Crystal, Symmetry, Case, Functional, Result
MgZnCd2Te4, Pm, -, PBEsol, longitudinal speed of sound in a polycrystal 3.406 km/s; transverse speed of sound in a polycrystal 1.668 km/s; elastic Debye temperature 175.0 K
MgScCu2, Fm-3m, "(111) biaxial strain, ε = +1%", PBEsol, volume 16 Å³/atom
Hf2ZrSe4S2, Cm, -, PET-MAD-S 1.6 (machine-learned potential), volume 25 Å³/atom
YZnIn2, P4/mmm, -, AM05, density of states within about 0.2 eV of the Fermi level 0.305 states/eV per atom; mean Fermi velocity 8.598 10⁵ m/s